DFT results

DFT-r2SCAN gives Sc2NiAl4Ge2(101) surface in I4/mmm (7.8 Å thick layer) an E_vac − E_F of 4.17 eV. DFT-PBEsol gives Cu2RhSe4(001) surface in P2/m (17.1 Å thick layer) an E_vac − E_F of 5.02 eV.